At the r²SCAN level, a free-standing 2D crystal of C3NH5Cl (remark: doubtful: two programs disagree under PBEsol) shows a me* of 6.85 m_0.
According to HSE06, wurtzite-derived zinc silicon nitride has a calculated VBM–CBM gap of 4.83 eV.
At the GGA-PBEsol level, orthorhombic LaMg2Rh (Cmcm) shows a cell volume per atom of 22.4 Å^3/atom.
According to r²SCAN, VS (Pnma) (+1.6% uniaxial strain along [100], other dimensions held) has a near-Fermi-level density of states (DOS, window half-width ≈ 0.2 eV) of 0.907 states/eV per atom.
According to TM, Cu3Au-type Cu3Pt (+2% (110) biaxial strain) has a near-Fermi-level density of states (DOS, window half-width ≈ 0.2 eV) of 0.462 states/eV per atom.
At the r²SCAN level, tetragonal Co4NbTi5 (P4/mmm) (under 6 GPa pressure) shows a cell volume per atom of 13.7 Å^3/atom.
According to r²SCAN+rVV10, W2N3Br3 (Pm) (on the lattice of W2N3I3) has a calculated VBM–CBM gap of 0.00 eV.
According to LDA, orthorhombic BaCaPb (Pnma) (-1% (100) biaxial strain) has a calculated min. direct gap of 0.276 eV.
At the PET-OMat-S (machine-learned potential) level, trigonal NiPt2 (P-3m1) shows a cell volume per atom of 14.2 Å^3/atom.
At the rev-vdW-DF2 level, tetragonal Cl2CuO2Pb2 (I4/mmm) shows a near-Fermi-level density of states (DOS, window half-width ≈ 0.2 eV) of 0.151 states/eV per atom.
According to vdW-DF, rhombohedral AgCa2Cl6Li (R3) (under 1.5 GPa pressure) has a me* of 0.57 m_0.
According to HSE06+D3, C6F8O4 (P-1) (+3% uniaxial strain along [100]) has a longest O–neighbour distance in the first coordination sphere of 1.382 angstrom.
At the GGA-PBEsol level, tetragonal AgAu2Sb (P4/mmm) shows a frequency of the lowest Γ-point optical mode (negative values denote imaginary frequencies) of 58.94 cm⁻¹.
At the PET-MAD-S 1.6 (machine-learned potential) level, RbLi3S2 (C2/m) (+0.75% biaxial strain in the (100) plane) shows a strain-induced change in total energy of 0.327 meV per atom and a half-trace of the in-plane stress tensor (compression negative) of 0.349 GPa.
At the r²SCAN+SOC level, monoclinic AuPd3Ta4 (Pm) shows a near-Fermi-level density of states (DOS, window half-width ≈ 0.2 eV) of 0.641 states/eV per atom.
At the GGA-PBEsol level, trigonal Fe2Ni (P-3m1) (-2% (11-20) biaxial strain) (remark: doubtful) shows a spin polarization near EF of -32.58 % and a strain-induced change in total energy of 10.45 meV per atom.
At the GGA-PBEsol level, tetragonal ordered Mg0.125Cd0.75Zn0.125S (P-42m) (under 2 GPa pressure) shows a calculated VBM–CBM gap of 1.45 eV.
At the GGA-PBEsol level, monoclinic Hf2MnS3Se3 (Cm) shows a magnetization M of 0.33 μB per atom.
At the r²SCAN level, Ba2MnNbO6 (Fm-3m) (spins alternating (111) planes) shows a mass density of 6.484 g/cm³ and an average nearest-neighbor distance of 2.178 angstrom.
According to HSE06, triclinic Ag3CuS8Si2Zn2 (P1) (uniaxial strain ε = -1% along [010]) has a calculated VBM–CBM gap of 2.57 eV.
According to LDA, Sr2SeI2 (R-3m) has an elastic stiffness c13 of 15.75 GPa, an elastic stiffness c33 of 35.01 GPa, an elastic stiffness c44 of 12.21 GPa and a ν_VRH of 0.274.
According to r²SCAN, triclinic ordered Ba0.5Ca2.5IrO6 (P1) has a mass density of 5.178 g/cm³, an average nearest-neighbor distance of 2.066 angstrom, a length of lattice vector a of 6.620 angstrom, a lattice parameter b of 6.657 angstrom, a c of 6.666 angstrom and a ⟨dNN⟩ (Ba site, 6-fold coordination) of 2.562 angstrom.
At the GGA-PBEsol level, beta-silver gallium oxide (-0.5% (100) biaxial strain) shows a reflectivity at 589 nm of 15.51 %, a RI at 589 nm of 2.213, an optical constant k at λ = 589 nm of 0.392, a RI at 193 nm of 1.912 and an optical constant k at λ = 193 nm of 0.718.
At the r²SCAN level, rhombohedral CaO6Pb2Ru (R-3) (R-3-type order, 57% pairs of dissimilar atoms) shows a near-Fermi-level density of states (DOS, window half-width ≈ 0.4 eV) of 0.218 states/eV per atom, a spin polarization near EF of 78.14 % and a maximum spin magnetic moment on a single atom of 1.341 Bohr magnetons.